When a Ga atom (bonded to 4 O; 3.59 Å from the defect) at an O vacancy holding one H (charge +1; as H on metal; the missing O was bonded to 3 In and 1 Ga; nearest metals In at 2.2 Å, Ga at 2.3 Å, In at 2.3 Å, In at 2.7 Å and Ga at 3.6 Å) in amorphous InGaZnO4 is calculated with DFT-r2SCAN (remark: such values missed their lab check; a learned potential made the glass), the ⁷¹Ga QCC (C_Q) is -9.4 MHz and the electric field gradient asymmetry parameter is 0.56.